Simulation summary

bare (110) surface of NiAl, ordered monolayer of the amine C8H19N (R-NH2 → RNH2*, R = octyl) by BEEF-vdW on rev-vdW-DF2 geometries (remark: this kind of calculation missed its lab check) -> surface coverage giving the lowest energy per molecule, out of 3.46 and 4.33 4.33 molecules/nm²
bare Ru(0001), ordered monolayer of the thiol C6H5F9S (R-SH → RS* + ½ H2, R = 1H,1H,2H,2H-perfluorohexyl) by optB88-vdW on rev-vdW-DF2 geometries (remark: this kind of calculation missed its lab check) -> optimal packing density among 2.27, 2.65 and 3.17 (lowest energy per molecule) 2.65 molecules/nm²
bare tetragonal SrTiO3(001), SrO-ended, ordered monolayer of the carboxylic acid C13H26O2 (R-COOH → RCOO* + H*, R = dodecyl, H* on a surface anion) by BEEF-vdW on rev-vdW-DF2 geometries (remark: this kind of calculation missed its lab check; at one density or more, includes a rearrangement of the surface) -> surface coverage giving the lowest energy per molecule, out of 3.3 and 4.95 3.30 molecules/nm²
bare (110) surface of RuO$_{2}$, ordered monolayer of the alcohol C8H18O (R-OH → RO* + H*, R = octyl, H* on a surface anion) by BEEF-vdW on rev-vdW-DF2 geometries (remark: this kind of calculation missed its lab check; r2SCAN+rVV10's magnetism here may be an artefact; at one density or more, protons moved, so the layer isn't quite the equation's product; at one density or more, without spin, though the layer may be magnetic) -> optimal packing density among 2.55, 3.4 and 5.1 (lowest energy per molecule) 2.55 molecules/nm²
bare α-Al$_{2}$O$_{3}$(1$\bar{1}$02) slab, ordered monolayer of the phosphonic acid C10H6F17O3P (R-PO(OH)2 → RPO3H* + H*, R = 1H,1H,2H,2H-perfluorodecyl, H* on a surface anion) by r2SCAN+rVV10 on rev-vdW-DF2 geometries (remark: this kind of calculation missed its lab check; at one density or more, protons moved, so the layer isn't quite the equation's product) -> optimal packing density among 2.05, 2.74 and 3.08 (lowest energy per molecule) 3.08 molecules/nm²
bare CoSi2(111), ending in a Si-Co-Si trilayer, ordered monolayer of the carboxylic acid C7H6O2 (R-COOH → RCOO* + ½ H2, R = phenyl) by r2SCAN+rVV10 on rev-vdW-DF2 geometries (remark: this kind of calculation missed its lab check) -> surface coverage giving the lowest energy per molecule, out of 3.28 and 4.1 4.10 molecules/nm²
bare Au(111), ordered monolayer of the alkyne C14H26 (R-C≡CH → RCC* + ½ H2, R = dodecyl) by r2SCAN+rVV10 on rev-vdW-DF2 geometries (remark: this kind of calculation missed its lab check; without the herringbone reconstruction) -> optimal packing density among 3.92, 4.58 and 5.49 (lowest energy per molecule) 3.92 molecules/nm²
bare monoclinic ZrO$_{2}$($\bar{1}$11) substrate, ordered monolayer of the carboxylic acid C13H10O2 (R-COOH → RCOO* + H*, R = biphenyl-4-yl, H* on a surface anion) by optB88-vdW on rev-vdW-DF2 geometries (remark: this kind of calculation missed its lab check) -> surface coverage giving the lowest energy per molecule, out of 2.25 and 4.51 2.25 molecules/nm²